Simulation summary

* BaSr2CaSb2O(100) surface [I4mm, #107], slab thickness = 4.9 Å: r2SCAN meta-GGA mean distance to the nearest neighbour 2.753 Å, distance between the film's outermost nuclei 4.753 Å, shortest distance between two atoms 2.218 Å
* Co2AlSi(110) surface [P4/mmm, #123], slab thickness = 15.2 Å: DFT (PBEsol) mean distance to the nearest neighbour 2.348 Å, distance between the film's outermost nuclei 13.66 Å, shortest distance between two atoms 2.241 Å
* TiPdSi(110) surface [Pnma, #62], slab thickness = 6.4 Å: r2SCAN meta-GGA mean distance to the nearest neighbour 2.420 Å, distance between the film's outermost nuclei 5.668 Å, shortest distance between two atoms 2.310 Å
* AlBN2(100) surface [P-4m2, #115], slab thickness = 12.6 Å: HSE06 hybrid DFT mean distance to the nearest neighbour 1.661 Å, distance between the film's outermost nuclei 11.56 Å, shortest distance between two atoms 1.479 Å
* VPd [P4/nmm], (001) surface, 11.9 Å film: r2SCAN meta-GGA mean distance to the nearest neighbour 2.583 Å, distance between the film's outermost nuclei 10.37 Å, shortest distance between two atoms 2.571 Å
* Cr3B2(101) surface [P4/mbm, #127], slab thickness = 8.9 Å: DFT (PBEsol) mean distance to the nearest neighbour 1.992 Å, distance between the film's outermost nuclei 8.094 Å, shortest distance between two atoms 1.739 Å
* InAl3P2As2(11-20) surface [R3m, #160], slab thickness = 8.0 Å: HSE06 hybrid DFT mean distance to the nearest neighbour 2.385 Å, distance between the film's outermost nuclei 6.755 Å, shortest distance between two atoms 2.314 Å
* IrCoCuAl(110) surface [F-43m, #216], slab thickness = 6.2 Å: r2SCAN meta-GGA mean distance to the nearest neighbour 2.480 Å, distance between the film's outermost nuclei 4.302 Å, shortest distance between two atoms 2.445 Å
* BaAuGe2(100) surface [Cmcm, #63], slab thickness = 11.8 Å: r2SCAN meta-GGA mean distance to the nearest neighbour 2.787 Å, distance between the film's outermost nuclei 9.978 Å, shortest distance between two atoms 2.557 Å
* Cs2Te3 [Immm], (100) surface, 6.6 Å film: r2SCAN meta-GGA mean distance to the nearest neighbour 3.278 Å, distance between the film's outermost nuclei 4.942 Å, shortest distance between two atoms 2.941 Å
* Au4In2Sb(11-20) surface [R-3m, #166], slab thickness = 5.4 Å: DFT (PBEsol) mean distance to the nearest neighbour 2.706 Å, distance between the film's outermost nuclei 4.979 Å, shortest distance between two atoms 2.625 Å
* orthorhombic antiperovskite Sr3SiO(001) surface, slab thickness = 3.5 Å: HSE06 hybrid DFT mean distance to the nearest neighbour 2.569 Å, distance between the film's outermost nuclei 2.137 Å, shortest distance between two atoms 2.408 Å